Simulation summary

compound; system; theory; remark; nuclear quadrupole coupling constant C_Q of ¹⁷O [MHz]
non-crystalline InGaZnO4 formed by cooling at 270 kelvin per picosecond; "O atom (bonded to 2 Ga and 1 Zn; 2.80 Å from the defect) at an O vacancy (charge +2; the missing O was bonded to 1 Ga and 2 Zn; nearest metals Zn at 2.2 Å, Zn at 2.4 Å, Ga at 2.5 Å, Ga at 2.7 Å and Ga at 2.7 Å)"; HSE06 on r2SCAN geometries; "such values missed their lab check; a learned potential made the glass; includes a lasting rearrangement of the glass"; 5.56